Q: What does r2SCAN molecular dynamics give for the recoil ejection of NH from the surface of β-Si3N4(0001) with 6.0 F and 6.0 NH per nm² (kick 50° from the outward normal at a random open azimuth to the group NH as a whole, which has 2 N-Si bonds to the surface and whose N lies 1.32 Å below the highest atom, 1.50 nm² cell at 0 K, one trajectory after a recoil of 11.63 eV)?
A: The normal component of the NH kinetic energy after 106.51 fs is 1.25 eV.

Q: What does ωB97M-V//ωB97X-D3(BJ) give for the gas-phase dissociation HfO(OH)⁻ → HfO⁻ + OH (remark: not checked against measurements)?
A: The D(0 K) is 5.68 eV.

Task: estimate the rev-vdW-DF2 result for HexSH adsorbed on bare TiN(100) (molecular adsorbate, areal density 0.86 nm⁻²) (remark: the same calculation in r2SCAN+rVV10 missed its lab check).
Answer: adsorption energy, negative when adsorption is favourable -1.13 eV

Task: estimate the r2SCAN with semicore states result for an In atom (bonded to 5 O at 2.05 to 2.20 Å) in amorphous mixed oxide of indium, gallium and zinc in the atomic proportions 3:1:1 (quenched structure 2, no defects) (remark: such values missed their lab check, which had only other elements; a learned potential made the glass).
Answer: indium-115 quadrupolar coupling C_Q -172 MHz

Task: estimate the r2SCAN+rVV10 result for Ti(NMe2)4 adsorbed on bare Ru(0001) (molecular adsorbate, areal density 0.99 nm⁻²).
Answer: adsorbate net charge from Bader analysis -0.11 e and ΔWF on adsorption -1.94 eV

Task: estimate the r²SCAN result for a Zn atom (bonded to 4 O; 3.67 Å from the defect) at an O vacancy (charge +2; the missing O was bonded to 2 In and 2 Zn; nearest metals Zn at 2.2 Å, In at 2.4 Å, In at 2.4 Å, Ga at 3.0 Å and Zn at 3.5 Å) in non-crystalline InGaZnO₄ (remark: such values missed their lab check; a learned potential made the glass; includes a lasting rearrangement of the glass; the sign means little, as η is near 1).
Answer: electric quadrupole interaction constant C_Q(⁶⁷Zn) 9.2 MHz and electric-field-gradient (EFG) asymmetry η 1

Q: What does PBE0-D3(BJ)//ωB97X-D3(BJ) give for the gas-phase ion-pair formation e⁻ + SnH2(OMe)2 → SnH2(OMe)⁻ + OCH3⁺ (rearranged) + e⁻ (remark: not checked against measurements)?
A: The thermochemical threshold Eth(0 K) is 8.37 eV.

Q: What does r²SCAN give for Cu at the bcc-Mo Σ17 (530)[001] symmetric tilt grain boundary (most energetically favourable site, 1 impurity atom per 0.87 nm²)?
A: The shortest Cu–Mo interatomic distance involving the solute is 2.46 Å, the Q_Bader(Cu solute) is -0.54 e and the atomic volume of the Cu solute (Voronoi) is 15.6 Å3.

Task: estimate the PBE0-D3(BJ) on r2SCAN+rVV10 geometries result for one H2 molecule in low-density amorphous SiO₂ (energetically preferred site in one glass model, centered 3.11 Å from the nearest atom of the unperturbed network, closest approach H–O at 2.77 Å) (remark: not checked against measurements; the glass is a bond-switching model).
Answer: incorporation energy E_inc (free-gas reference, negative means bound) -0.15 eV

Q: What does PBEsol on HSE06 geometries give for the Hᵢ–F_O pair in m-HfO₂ (charge +1, spin 1/2, on the O site with 3 Hf at a mean 2.08 Å, about C1 symmetry, nucleus: Hf with 7 O at 2.06 to 2.25 Å, 3.2 Å from the atom with the most spin) (remark: hardly checked against measurements for such a metal; this charge is never the stable one; the orbital term is left out, and may be large; the isotropic part lacks core polarization)?
A: The isotropic component of the ¹⁷⁷Hf hyperfine tensor is -10.3 MHz and the ¹⁷⁷Hf anisotropic hyperfine parameter b (A∥ = a + 2b) is 5.19 MHz.

Q: What does r2SCAN + Boltzmann transport with a constant mean free path give for Y₂B₃C₂ (Cmmm) (after r2SCAN structural relaxation, unit cell with a < c < b) (remark: this method missed its lab check; a component's sign depends on the scattering that is assumed; the bands' parts of the mean Hall coefficient nearly cancel, so unequal scattering could change even its sign)?
A: The initial slope dρ_H/dB of the ordinary Hall resistivity for B ∥ a at 295 K (negative if electron-like) is -0.470 ×10⁻¹⁰ m³/C, the low-field ordinary Hall constant at 295 K for a field applied along the b direction (positive if hole-like) is -1.49 ×10⁻¹⁰ m³/C, the 295 K low-field ordinary Hall coefficient (B along c, electrons negative, holes positive) is 2.52 ×10⁻¹⁰ m³/C and the orientationally averaged weak-field ordinary Hall coefficient at 295 K is 0.185 ×10⁻¹⁰ m³/C.

Task: estimate the transition-state theory on rev-vdW-DF2//r2SCAN+rVV10 result for the etch step CH3Cl(g) → CH3 (on 1 Si) + Cl (on 1 Si) (CH3Cl breaking its C-Cl bond) on clean p(2×2)-reconstructed Si(100) surface with buckled dimers (1.18 nm^2 surface supercell) (remark: not checked against measurements).
Answer: lg(r/s⁻¹) per free surface site at 600 °C, starting from the gas at a pressure of 1 Torr 4.6, log10 of the rate constant (s⁻¹) from the adsorbed state at 25 °C 10.8, log10 of the rate constant (s⁻¹) from the adsorbed state at 250 °C 11.6 and log10 of the rate constant (s⁻¹) from the adsorbed state at 600 °C 12.1

Q: What does HSE06 give for Ge on Al's site next to interstitial N in wurtzite AlN (P63mc) (in its lowest form at each charge) (remark: not checked against measurements)?
A: The relaxation volume at charge -2, Fermi level at the top of the valence band is 14.2 Å3, the relaxation volume of the defect with charge -2, electron chemical potential at the CBM is 0.2 Å3, the ∂E^f/∂ε_biax, (001) plane, tensile ε > 0, q = -2, EF = VBM is -391 meV/%, the rate of change of the formation energy with uniaxial-stress tensile strain along [100], q = -2, Fermi energy at the valence band edge, lowest value over orientations is -171 meV/% and the max. dE_f/dε over orientations (uniaxial stress ∥ [100], tensile ε > 0, q = -2, EF = E_VBM) is -74 meV/%.

Task: estimate the a mean-field microkinetic model on RPBE//rev-vdW-DF2 (worse than guessing on published processes) result for the thermal ALD process for MoSi₂ with MoO₂Br₂ as the first precursor and SiH₃N(CH₃)₂ as the second reactant on Si-terminated tetragonal MoSi₂(112) (doses: 10 Pa for 2 s then 100 Pa for 10 s, with 5 s purges) (remark: this model missed its lab check; some by-products' volatility is assumed; saturation is unsure, as dense layers rebuild the surface; no growth of MoSi2, with solid SiO2 favoured; that may be false, as this functional puts deposition too far uphill; not yet steady).
Answer: net per-cycle Mo growth at 400 °C 0.022 atoms/nm² and net per-cycle Si growth at 400 °C 0.026 atoms/nm²

Task: estimate the r2SCAN-D4//ωB97X-D3(BJ) result for the gas-phase dissociative ionization e⁻ + GaCl(OH) → GaCl + OH⁺ + 2 e⁻ (remark: not checked against measurements).
Answer: thermochemical threshold Eth(0 K) 15.18 eV

Q: What does r2SCAN+rVV10 give for Sr-doped monoclinic Hf₀.₅Zr₀.₅O₂ (P21/c) with Sr on 3.12% of cation sites and charge-compensating vacancies on 1.56% of O sites (lattice-matched to the polar phase's (001) plane under +2% biaxial strain, own minimum-energy orientation, cation disorder from a single Zr₁₆Hf₁₅SrO₆₃ SQS)?
A: The volumetric mass density is 7.741 g/cm³ and the effective polar vibrational mode frequency is 341 cm^-1.